Simulation summary

Al1 Ba2 Se6 V1 (P4/mmm, tetragonal) by DFT-PBE → lattice parameter a 4.986 Å, unit-cell edge length c 10.32 Å, mass density 5.350 g/cc, average distance from each atom to its closest neighbor 2.711 Å
Au3Zn (Pm-3m) by DFT-PBEsol → lattice parameter a 4.021 Å, mass density 16.76 g/cc, average distance from each atom to its closest neighbor 2.843 Å
Ag2Cr3NbO8 (R-3m) by PBE+U → lattice parameter a 6.271 Å, unit-cell edge length c 15.45 Å
CrCl2 (chromium dichloride) (Pnn2, orthorhombic), (001) in-plane biaxial strain of -0.8% by DFT-PBEsol → lattice parameter a 5.896 Å, length of lattice vector b 6.401 Å, unit-cell edge length c 3.374 Å, mass density 3.205 g/cc, average distance from each atom to its closest neighbor 2.339 Å, minimum distance from Cl to its nearest neighbors 2.339 Å; vs experiment: unstrained CrCl2 (Pnnm): density 2.88 g/cm³ (298 K)